Calculated properties

* 4H-silicon carbide (space group No. 186), defect pair of Ga substituting for Si and Cl substituting for C, 4H polytype, charge -1, spin 1/2, on the hexagonal site of C and the hexagonal site of Si, about C1 symmetry, nucleus: C with 4 Si at 1.83 to 1.89 Å, 1.83 Å from the atom with the most spin: r2SCAN on HSE06 geometries atomic spin population (Voronoi partitioning) 0.033 electrons
* polar orthorhombic hafnia (space group No. 29), defect pair of Ti substituting for Hf and Al substituting for Hf, charge 0, spin 1/2, about C1 symmetry, nucleus: Hf with 7 O at 2.06 to 2.32 Å, 3.54 Å from the atom with the most spin: PBEsol on HSE06 geometries (remark: a lower, rearranged state exists; the electron may be partly the host's own) atomic spin population (Voronoi partitioning) 0.000 electrons